According to r²SCAN+rVV10, a 2-atom silver nucleus on the surface of monolayer WSe2 (lowest-energy structure found, unreacted with the surface) (remark: this method missed its lab check) has a binding energy per atom relative to isolated adatoms (positive = bound) of 0.60 eV, an energy required to detach a single atom from the cluster onto the bare surface as an isolated adatom of 1.19 eV, an energy per atom relative to the bulk metal of 1.87 eV and a per-atom atomisation energy of the adsorbed cluster into gas-phase atoms, leaving the clean slab of 1.30 eV.

According to GGA-PBEsol, a 4-atom Fe cluster on the bare m-HfO2(-111) surface (lowest-energy structure found, unreacted with the surface) (remark: the same calculation in r2SCAN+rVV10 missed its lab check; rests on an intact structure that is metastable against reacting with the surface) has a binding energy per atom relative to isolated adatoms (positive = bound) of 1.53 eV and an energy required to detach a single atom from the cluster onto the bare surface as an isolated adatom of 2.22 eV.

According to rev-vdW-DF2, a cluster of 3 Rh atoms on the bare InP(110) surface (putative global minimum, including any reaction with the surface) (remark: the same calculation in r2SCAN+rVV10 missed its lab check; an atom lies within the surface; it reacts with the surface, and a lower structure may well be missing) has a binding energy per atom relative to isolated adatoms (positive = bound) of 1.09 eV, an energy per atom relative to the bulk metal of 0.35 eV and a per-atom atomisation energy of the adsorbed cluster into gas-phase atoms, leaving the clean slab of 5.76 eV.

According to r²SCAN+rVV10, 5-atom Ni cluster supported on α-cristobalite SiO2(101) with a single-silanol density of 4.9 nm⁻² (lowest-energy structure found, unreacted with the surface) (remark: this method missed its lab check; rests on an intact structure that is metastable against reacting with the surface) has a binding energy per atom relative to isolated adatoms (positive = bound) of 1.41 eV, an energy per atom relative to the bulk metal of 2.25 eV, a per-atom atomisation energy of the adsorbed cluster into gas-phase atoms, leaving the clean slab of 2.60 eV and an energy to split into supported clusters of 3 and 2 atoms of 2.84 eV.

According to GGA-PBEsol, Rh_3 on bare Ge(100)-p(2×2) with tilted (buckled) dimers (putative global minimum, including any reaction with the surface) (remark: the same calculation in r2SCAN+rVV10 missed its lab check; an atom lies within the surface; may include a change of the surface itself; it reacts with the surface, and a lower structure may well be missing) has a binding energy per atom relative to isolated adatoms (positive = bound) of 0.70 eV.

At the r²SCAN+rVV10 level, graphene-supported Ru_3 cluster (lowest-energy structure found, unreacted with the surface) (remark: this method missed its lab check) shows a binding energy per atom relative to isolated adatoms (positive = bound) of 1.32 eV, an energy required to detach a single atom from the cluster onto the bare surface as an isolated adatom of 2.32 eV, an energy per atom relative to the bulk metal of 3.95 eV and a per-atom atomisation energy of the adsorbed cluster into gas-phase atoms, leaving the clean slab of 2.72 eV.

According to r²SCAN+rVV10, a 5-atom Pt cluster on bare β-Mo2N(001) (lowest form found, unreacted with the surface) (remark: this method missed its lab check; the slab's magnetism may be an artefact; a cluster changed between flat and heaped in this method) has a binding energy per atom relative to isolated adatoms (positive = bound) of 0.03 eV, an energy per atom relative to the bulk metal of -0.05 eV and a per-atom atomisation energy of the adsorbed cluster into gas-phase atoms, leaving the clean slab of 6.16 eV.

At the rev-vdW-DF2 level, Mo_5/hydroxylated α-Al2O3(0001) with 15.3 μ-OH per nm² (lowest-energy structure found, unreacted with the surface) (remark: the same calculation in r2SCAN+rVV10 missed its lab check; rests on an intact structure that is metastable against reacting with the surface; the flat form may be barely stable, or a saddle; its magnetic state differs between methods; the flat form isn't level) shows a binding energy per atom relative to isolated adatoms (positive = bound) of 3.25 eV, an energy required to detach a single atom from the cluster onto the bare surface as an isolated adatom of 4.72 eV, an energy per atom relative to the bulk metal of 2.99 eV, a per-atom atomisation energy of the adsorbed cluster into gas-phase atoms, leaving the clean slab of 3.77 eV and an energy to split into supported clusters of 3 and 2 atoms of 4.01 eV.

According to GGA-PBEsol, a 4-atom Al cluster on bare cubic TaN(100), distorted (lowest form found, unreacted with the surface) (remark: the same calculation in r2SCAN+rVV10 missed its lab check; a larger cell may hold a lower, longer shape; a soft, vacancy-free slab, unlike the real crystal) has a binding energy per atom relative to isolated adatoms (positive = bound) of 0.25 eV, an energy required to detach a single atom from the cluster onto the bare surface as an isolated adatom of 0.26 eV, an energy per atom relative to the bulk metal of 0.20 eV, a per-atom atomisation energy of the adsorbed cluster into gas-phase atoms, leaving the clean slab of 3.61 eV and an energy to split into supported clusters of 2 and 2 atoms of 0.09 eV.

According to r²SCAN+rVV10, a 6-atom tin nucleus on the surface of monolayer MoS2 (lowest-energy structure found, unreacted with the surface) (remark: this method missed its lab check) has a binding energy per atom relative to isolated adatoms (positive = bound) of 1.61 eV, an energy required to detach a single atom from the cluster onto the bare surface as an isolated adatom of 2.30 eV, a per-atom atomisation energy of the adsorbed cluster into gas-phase atoms, leaving the clean slab of 2.79 eV, an energy to split into supported clusters of 4 and 2 atoms of 2.75 eV and an energy to split into supported clusters of 3 and 3 atoms of 2.89 eV.

At the RPBE level, a cluster of 6 Ag atoms on the bare TaC(100) surface (lowest-energy structure found, unreacted with the surface) (remark: the same calculation in r2SCAN+rVV10 missed its lab check) shows a binding energy per atom relative to isolated adatoms (positive = bound) of 0.43 eV, an energy required to detach a single atom from the cluster onto the bare surface as an isolated adatom of 0.57 eV, an energy per atom relative to the bulk metal of 0.42 eV, a per-atom atomisation energy of the adsorbed cluster into gas-phase atoms, leaving the clean slab of 1.59 eV, an energy to split into supported clusters of 4 and 2 atoms of 0.82 eV and an energy to split into supported clusters of 3 and 3 atoms of 1.29 eV.

According to GGA-PBEsol, cluster of 4 Mo atoms on Cu(111) (lowest-energy structure found, unreacted with the surface) (remark: the same calculation in r2SCAN+rVV10 missed its lab check) has a binding energy per atom relative to isolated adatoms (positive = bound) of 2.21 eV, an energy required to detach a single atom from the cluster onto the bare surface as an isolated adatom of 2.63 eV, an energy per atom relative to the bulk metal of 2.05 eV, a per-atom atomisation energy of the adsorbed cluster into gas-phase atoms, leaving the clean slab of 5.07 eV and an energy to split into supported clusters of 2 and 2 atoms of 1.94 eV.

At the r²SCAN+rVV10 level, Ni_6/CH3–Si(111) (one CH3 on each top-layer Si atom) (lowest-energy structure found, unreacted with the surface) (remark: this method missed its lab check; an atom lies within the surface; may include a change of the surface itself; includes the cost of raising sunken adatoms to the surface; a larger cell may hold a lower, longer shape; rests on an intact structure that is metastable against reacting with the surface; the flat form isn't level) shows a binding energy per atom relative to isolated adatoms (positive = bound) of -0.19 eV and an energy required to detach a single atom from the cluster onto the bare surface as an isolated adatom of -1.17 eV.

At the rev-vdW-DF2 level, an adsorbed Co3 cluster on the basal plane of monolayer 1T-HfS2 (lowest-energy structure found, unreacted with the surface) (remark: the same calculation in r2SCAN+rVV10 missed its lab check; rests on an intact structure that is metastable against reacting with the surface) shows a binding energy per atom relative to isolated adatoms (positive = bound) of 0.01 eV, an energy required to detach a single atom from the cluster onto the bare surface as an isolated adatom of 0.34 eV, an energy per atom relative to the bulk metal of 1.17 eV and a per-atom atomisation energy of the adsorbed cluster into gas-phase atoms, leaving the clean slab of 4.00 eV.

At the rev-vdW-DF2 level, a 3-atom iridium cluster supported on bare β-Si3N4(0001) (lowest-energy structure found, unreacted with the surface) (remark: the same calculation in r2SCAN+rVV10 missed its lab check; the surface is metastable, as it has a lower form) shows a binding energy per atom relative to isolated adatoms (positive = bound) of 0.44 eV, an energy required to detach a single atom from the cluster onto the bare surface as an isolated adatom of 0.51 eV, an energy per atom relative to the bulk metal of 1.06 eV and a per-atom atomisation energy of the adsorbed cluster into gas-phase atoms, leaving the clean slab of 6.65 eV.

At the r²SCAN+rVV10 level, a 6-atom Cu cluster on bare TiN(100) (lowest form found, unreacted with the surface) (remark: this method missed its lab check) shows a binding energy per atom relative to isolated adatoms (positive = bound) of 1.13 eV, an energy required to detach a single atom from the cluster onto the bare surface as an isolated adatom of 1.51 eV, an energy per atom relative to the bulk metal of 1.05 eV, a per-atom atomisation energy of the adsorbed cluster into gas-phase atoms, leaving the clean slab of 3.09 eV, an energy to split into supported clusters of 4 and 2 atoms of 2.15 eV and an energy to split into supported clusters of 3 and 3 atoms of 2.54 eV.

According to HSE06+D3(BJ)//r²SCAN+rVV10, a 2-atom Bi cluster on monolayer h-BN (lowest form found, unreacted with the surface) (remark: the same calculation in r2SCAN+rVV10 missed its lab check) has a binding energy per atom relative to isolated adatoms (positive = bound) of 1.15 eV, an energy required to detach a single atom from the cluster onto the bare surface as an isolated adatom of 2.31 eV and a per-atom atomisation energy of the adsorbed cluster into gas-phase atoms, leaving the clean slab of 1.42 eV.

At the RPBE level, cluster of 6 Ti atoms on Ir(111) (lowest-energy structure found, unreacted with the surface) (remark: the same calculation in r2SCAN+rVV10 missed its lab check; a larger cell may hold a lower, longer shape) shows a binding energy per atom relative to isolated adatoms (positive = bound) of -0.50 eV, an energy required to detach a single atom from the cluster onto the bare surface as an isolated adatom of -0.64 eV, an energy per atom relative to the bulk metal of -0.78 eV, a per-atom atomisation energy of the adsorbed cluster into gas-phase atoms, leaving the clean slab of 5.59 eV, an energy to split into supported clusters of 4 and 2 atoms of -1.09 eV and an energy to split into supported clusters of 3 and 3 atoms of -1.31 eV.

According to r²SCAN+rVV10, cluster of 4 Al atoms on Co(0001) (lowest-energy structure found, unreacted with the surface) (remark: this method missed its lab check; a larger cell may hold a lower, longer shape) has a binding energy per atom relative to isolated adatoms (positive = bound) of 0.17 eV, an energy required to detach a single atom from the cluster onto the bare surface as an isolated adatom of 0.14 eV, an energy per atom relative to the bulk metal of -0.35 eV, a per-atom atomisation energy of the adsorbed cluster into gas-phase atoms, leaving the clean slab of 4.09 eV and an energy to split into supported clusters of 2 and 2 atoms of 0.63 eV.

According to GGA-PBEsol, a 6-atom antimony nucleus on the surface of monolayer WS2 (lowest-energy structure found, unreacted with the surface) (remark: the same calculation in r2SCAN+rVV10 missed its lab check) has a binding energy per atom relative to isolated adatoms (positive = bound) of 2.44 eV, an energy required to detach a single atom from the cluster onto the bare surface as an isolated adatom of 2.99 eV, a per-atom atomisation energy of the adsorbed cluster into gas-phase atoms, leaving the clean slab of 2.64 eV, an energy to split into supported clusters of 4 and 2 atoms of 1.48 eV and an energy to split into supported clusters of 3 and 3 atoms of 2.91 eV.

According to RPBE, cluster of 2 W atoms on Rh(111) (lowest-energy structure found, unreacted with the surface) (remark: the same calculation in r2SCAN+rVV10 missed its lab check) has a binding energy per atom relative to isolated adatoms (positive = bound) of -0.13 eV, an energy required to detach a single atom from the cluster onto the bare surface as an isolated adatom of -0.27 eV, an energy per atom relative to the bulk metal of 1.88 eV and a per-atom atomisation energy of the adsorbed cluster into gas-phase atoms, leaving the clean slab of 5.78 eV.

At the r²SCAN+rVV10 level, Pd_3 cluster on the bare WC(0001) surface with W as the outermost layer (lowest-energy structure found, unreacted with the surface) (remark: this method missed its lab check) shows a binding energy per atom relative to isolated adatoms (positive = bound) of 0.09 eV, an energy required to detach a single atom from the cluster onto the bare surface as an isolated adatom of 0.20 eV and a per-atom atomisation energy of the adsorbed cluster into gas-phase atoms, leaving the clean slab of 4.96 eV.

According to rev-vdW-DF2, a 2-atom Ag cluster on bare GaN(10-10) (lowest form found, unreacted with the surface) (remark: the same calculation in r2SCAN+rVV10 missed its lab check) has a binding energy per atom relative to isolated adatoms (positive = bound) of 0.51 eV, an energy required to detach a single atom from the cluster onto the bare surface as an isolated adatom of 1.02 eV, an energy per atom relative to the bulk metal of 0.80 eV and a per-atom atomisation energy of the adsorbed cluster into gas-phase atoms, leaving the clean slab of 1.97 eV.

According to HSE06+D3(BJ)//r²SCAN+rVV10, a cluster of 4 Ir atoms on the bare MgO(100) surface (lowest-energy structure found, unreacted with the surface) (remark: the same calculation in r2SCAN+rVV10 missed its lab check) has a binding energy per atom relative to isolated adatoms (positive = bound) of 1.89 eV, a per-atom atomisation energy of the adsorbed cluster into gas-phase atoms, leaving the clean slab of 3.95 eV and an energy to split into supported clusters of 2 and 2 atoms of 3.38 eV.